Q: What does r2SCAN+rVV10 give for Sr4InSnN2 [Amm2]?
A: The mean Bader basin volume (Sr) is 20.1 Å³, the mean Bader basin volume (In) is 38.1 Å³, the mean Bader basin volume (Sn) is 42.2 Å³ and the mean Bader basin volume (N) is 20.8 Å³.

Task: estimate the r2SCAN+rVV10 result for PdPBr3 [C2/m].
Answer: distance to the next valence band 0.64 eV

Q: What does r2SCAN meta-GGA give for Pr2Pt2In [P4/mbm]?
A: The elastic constant (C11) is 118 GPa, the elastic constant (C12) is 80.6 GPa, the elastic constant (C13) is 80.5 GPa, the elastic constant (C33) is 130 GPa, the elastic constant (C44) is 44.1 GPa and the elastic constant (C66) is 41.5 GPa.

Q: What does r2SCAN meta-GGA give for BiMg2RhO6 [R3]?
A: The calculated least direct gap is 0.40 eV and the calculated band gap with spin-orbit coupling is 0.14 eV.

Task: estimate the r2SCAN meta-GGA result for HoIr2Si2 [I4/mmm].
Answer: bulk modulus 193 GPa

Q: What does r2SCAN+rVV10 give for Y8GeTe4Se3 [R-3m]?
A: The colour CIELAB (L*) is 59, the colour CIELAB (a*) is 2, the colour CIELAB (b*) is 3 and the colour CIELAB (C*) is 4.

Q: What does r2SCAN+rVV10 give for Ba2AuP3 [Fmmm]?
A: The nearest neighbours (P–P) is 2.13 Å, the nearest neighbours (Au–P) is 2.35 Å and the nearest neighbours (Ba–P) is 3.31 Å.

Q: What does r2SCAN+U+rVV10 give for KAg2MoCl8 [P-1]?
A: The electrons per atom (filled shells, K 3p) is 6.0, the band centre from the Fermi level (filled shells, K 3p) is -12.53 eV, the electrons per atom (filled shells, Ag 4d) is 9.7, the band centre from the Fermi level (filled shells, Ag 4d) is -2.49 eV, the electrons per atom (filled shells, Mo 4d) is 4.4 and the electrons per atom (filled shells, Cl 3p) is 5.4.

Task: estimate the r2SCAN meta-GGA result for Zn2NCl [Pna21].
Answer: electron density of states mass 0.28 m_e, effective density of conduction states at 300 K 3.8e+18 per cm³, distance to the next conduction band 1.87 eV, hole mass 1.7 m_e, hole density of states mass 2.8 m_e and effective density of valence states at 300 K 1.1e+20 per cm³

Task: estimate the r2SCAN+rVV10 result for C21H17NO [Pc].
Answer: field gradient Vzz (O) -14.9 ×10²¹ V/m², field gradient's asymmetry (O) 0.30, quadrupole coupling size (O) 9.21 MHz, highest NQR line (O) 2.72 MHz, field gradient Vzz (N) -8.78 ×10²¹ V/m² and field gradient's asymmetry (N) 0.16

Q: What does r2SCAN meta-GGA give for Pt2Cu2Au [Cmmm]?
A: The density is 16.3 g/cm³.

Task: estimate the r2SCAN+rVV10 result for TiNbS4 [C2/m].
Answer: bulk modulus 46 GPa